Calculated properties

When In3Al2N3As2 [Cm, No. 8] is calculated with vdW-DF-cx, the average DOS within approximately ±0.4 eV of the Fermi level is 0.060 states/eV per atom.

We ran GGA-PBEsol on a (001) slab of HfFeGe [P4/nmm, No. 129] (12.4 Å thick layer) and found that its γ_surf is 1.2 J/m^2.

When a (10-10) slab of UOs2 [P63/mmc, No. 194] (14.0 Å thick layer) is calculated with HSE (remark: doubtful: it includes the strain energy of another functional's geometry), the γ_surf is 2.7 J/m^2.

When Pd3AsSe [C2/m, No. 12] is calculated with GGA-PBEsol, the lattice parameter a is 15.48 Å, the lattice parameter b is 3.515 Å, the c-axis lattice parameter is 6.452 Å, the density is 9.029 g cm⁻³, the ⟨dNN⟩ is 2.451 Å and the conventional unit cell angle β is 97.35 degrees.

When the V_N^× defect in Hf4NO [P-1, No. 2] (relative to the pure elements, supercell of 36 atoms) is calculated with GGA-PBEsol, the formation energy is 3.8 eV.

When the In_Sc defect in RbScGeBr6 [P312, No. 149] (1 out of 6) is calculated with HSE (remark: doubtful: it includes the strain energy of another functional's geometry), the substitution energy E_sub is 4.0 eV.

When the Sn_Se^× defect (next to 2 Sn and 1 Ti) in Ti2Sn2S5Se3 [Cm, No. 8] (relative to the pure elements, supercell of 24 atoms) is calculated with r2SCAN+rVV10 (remark: doubtful: it includes the strain energy of another functional's geometry), the formation energy is 0.0 eV.

We ran r²SCAN on FrCdI3 [C2/m, No. 12] and found that its cell volume per atom is 50 Å3/atom.

When Bi substituting for Te in AgInTe2 [I-42d] (1 in 16) is calculated with r²SCAN (remark: doubtful: the k-mesh, or the interpolation on it, may be too coarse), the lattice parameter a is 6.553 Å and the c-axis lattice parameter is 12.77 Å.

When the La_Eu defect in EuHCl [P4/nmm, No. 129] (1 out of 8) is calculated with HSE, the computed largest gap near EF is 1.108 eV and the computed highest occupied to lowest unoccupied eigenvalue gap is 0.000 eV.

We ran HSE06+D3(BJ) on Ca substituting for Sr in SrBi2O4 [C2/m] (1 in 4) (remark: doubtful: it includes the strain energy of another functional's geometry) and found that its substitution energy E_sub is 0.1 eV.

We ran r2SCAN+SOC on a neutral Zr vacancy (site 2 of 3) in Zr5C3Sn2 [P-1] (30-atom cell, from the pure elements) (remark: doubtful: it includes the strain energy of another functional's geometry) and found that its formation energy is 4.5 eV.

When a (11-20) slab of Y4SnC2Bi [P-6m2, No. 187] (9.0 Å thick layer) is calculated with r2SCAN+D3(BJ)-ATM (remark: doubtful: it includes the strain energy of another functional's geometry), the γ_surf is 1.3 J/m^2.

We ran r2SCAN+rVV10 on vanadium substituting for Ti (site 3 of 3) in PbTi3O7 [P21/m, No. 11] (1 out of 12) and found that its substitution energy E_sub is 2.2 eV.

When the (100) surface of MgTe [P42/mnm] (15.5 Å film) is calculated with GGA-PBEsol, the γ_surf is 0.2 J/m^2.

We ran r²SCAN on Sc2Mn2CSi2 [I4/mmm, No. 139] and found that its magnetic moment is 1.1 μB per atom.

We ran PBEsol+DMFT on NiIn2SnO6 [R3, No. 146] and found that its largest long-lived d-shell local moment in the paramagnetic state is 1.877 Bohr magnetons and its maximum instantaneous local moment of a d shell is 1.912 Bohr magnetons.

When Ti substituting for Mo in NbMoCN [P-6m2] (1 in 8) is calculated with GGA-PBEsol, the average DOS within approximately ±0.4 eV of the Fermi level is 0.388 states/eV per atom.

We ran LDA on a (100) slab of Nb2W3Mo6 [C2/m, No. 12] (14.2 Å thick layer) and found that its workfunction is 3.9 eV.

When the V_O^× defect in RaMnTeO6 [P312, No. 149] (relative to the pure elements, supercell of 27 atoms) is calculated with HSE (remark: doubtful: it includes the strain energy of another functional's geometry), the formation energy is 3.1 eV.

When La2RhNiB2N2 [P-4m2] is calculated with HSE, the bulk modulus B is 169 GPa.

When Ti3Cu3S8 [R-3m, No. 166] is calculated with N12, the ΔHf is -0.8 eV atom⁻¹.

We ran r²SCAN on the Au_Rh defect in YRhBi2 [C2/m, No. 12] (1 out of 8) (remark: doubtful: the cells may differ in a second way, such as a distortion that only some of them made, so their differences needn't come from the stated change) and found that its lattice parameter a is 6.526 Å, its lattice parameter b is 6.737 Å, its c-axis lattice parameter is 9.718 Å, its average nearest-neighbor distance at the 12-coordinate dopant site is 3.134 Å and its ΔV_atom/V_atom is 2.206 %.

When a (10-10) slab of KBaBi [P63/mmc, No. 194] (10.5 Å thick layer) is calculated with GGA-PBEsol, the γ_surf is 0.7 J/m^2.